DFT results

According to PBEsol, CdZnAl4O8 (F-43m) (remark: without LO-TO splitting) has a highest phonon wavenumber at q = 0 (without LO–TO splitting) of 815 cm⁻¹.
At the PBE level, monoclinic ordered Sn$_{0.5}$Ge$_{0.25}$Si$_{0.25}$ (C2/m, #12) (+1.5% biaxial strain in the (100) plane) shows a unit-cell edge length a of 14.12 Å, a b of 4.377 Å, a lattice parameter c of 7.712 Å, a calculated density of 4.786 g/cm^3, an average nearest-neighbour interatomic distance of 2.569 Å and a shortest center-to-vertex distance in the Sn coordination polyhedron of 2.668 Å.
At the r2SCAN level, monoclinic Cd$_{4}$S$_{2}$SeTe (C2/m, #12) shows a ⟨d⟩ from the Cd site to its 6 NNs of 2.848 Å.
At the PBEsol level, tetragonal Sn$_{2}$Hf$_{4}$SiGeO$_{16}$ (P$\bar{4}$m2, #115) (-3% uniaxial strain along [100]) (remark: doubtful: the cells may differ in a second way, such as a distortion that only some of them made, so their differences needn't come from the stated change) shows a total energy per atom referenced to zero strain of 6.891 meV atom⁻¹ and a σ$_{uniaxial}$ (tensile > 0) of -7.399 GPa.
At the MACE-MPA-0 (machine-learned potential) level, monoclinic TaBiSr$_{2}$O$_{6}$ (P2$_{1}$/c, #14) shows a volume per atom of 15.2 Å³/atom.
At the PBE level, Mg3MnTe4 (P-4m2) shows a calculated bandgap energy of 1.76 eV.
According to PBE, a nanosheet of MnPS$_{3}$ (manganese phosphorus trisulfide) (-0.75% biaxial strain in its plane) has a magnetic moment of 1.00 μ_B/atom.
At the HSE06@PBE level, hexagonal ordered GaSe$_{0.5}$S$_{0.5}$ (P$\bar{6}$m2, #187) (+2% uniaxial strain along [1-100], other dimensions held) shows a calculated bandgap energy of 1.59 eV.
At the SCAN level, monoclinic GaInAsP (Pm, #6) (remark: doubtful: it includes the strain energy of another functional's geometry) shows an energy difference ΔE with respect to the Pmc21 ordered configuration of 11.77 meV atom⁻¹.
According to PBE, monoclinic Al$_{4}$NiPt$_{2}$Co (Pm, #6) (on the lattice of CoPt2NiSi4) has a near-Fermi-level density of states (DOS, window half-width ≈ 0.2 eV) of 0.491 states/eV per atom.
At the PBE level, tetragonal AlV$_{2}$O$_{4}$ (I4$_{1}$/amd, #141) (-1% biaxial strain in the (001) plane) shows a lattice strain Δd/d$_{0}$ of the (001) planes of 0.918 %.
At the LAK level, hexagonal MoWN$_{2}$Br$_{2}$ (P$\bar{6}$m2, #187) shows a near-Fermi-level density of states (DOS, window half-width ≈ 0.2 eV) of 0.774 states/eV per atom.
According to PET-OMat-S+D3(BJ) (machine-learned potential), rhombohedral Sb$_{2}$Te$_{3}$ (antimony tritelluride) (R$\bar{3}$m, #166) has a C44 of 22.50 GPa.
According to PBE+D3+SOC, hexagonal MgSiN$_{2}$ (magnesium silicon nitride) (P$\bar{6}$m2, #187) has a near-Fermi-level density of states (DOS, window half-width ≈ 0.2 eV) of 0.592 states/eV per atom and an average band velocity magnitude at E$_{F}$ of 2.028 10⁵ m/s.
At the PBEsol level, trigonal ordered Sn$_{0.5}$Si$_{0.5}$C (P3m1, #156) shows a volume per atom of 13.1 Å³/atom.
At the PBE+D3 level, Mg2ZnO3 (Immm) shows a calculated bandgap energy of 2.70 eV.